Cl incorporated on the O sublattice in sinoite (disilicon dinitride oxide) was studied in r2SCAN meta-GGA (remark: this charge state isn't settled), where its minimum Cl–Si interatomic distance in charge state -2 equals 2.44 Å and its off-centre displacement of the Cl atom at charge -2 equals 1.90 Å.